We ran GGA-PBEsol on cubic Ac1 Sr1 Tl2 (space group No. 225) and found that its clean-limit coherence length is 208 nm, its λ × mean-squared phonon energy is 38 meV², its relative width of the superconducting gap distribution on the Fermi surface is 8 %, its London penetration depth λL in the clean limit is 52 nm and its Allen–Dynes logarithmic average frequency is 5.8 meV.
When orthorhombic B2 Lu1 Ru1 (space group No. 62) (wavelength: 633, thickness: 10) is calculated with r2SCAN, from the optical spectrum, the intraband plasma frequency is 2.20 eV.